Calculated properties

Compound, Space group, Case, Functional, Remark, Migration barrier (within the (001) plane) [eV], Upper bound on the migration barrier (in all three dimensions) [eV], Top of the highest hop in which the guest moves (above the lowest guest-vacancy pair) [eV]
tetragonal MoSi2, "I4/mmm, tetragonal", "vacancy-mediated gold diffusion, on Mo's site, paired with a vacancy of Mo", DFT-r2SCAN, not checked against measurements; an upper bound; activation energies built on it missed their lab check, 6.18, 7.27, 2.38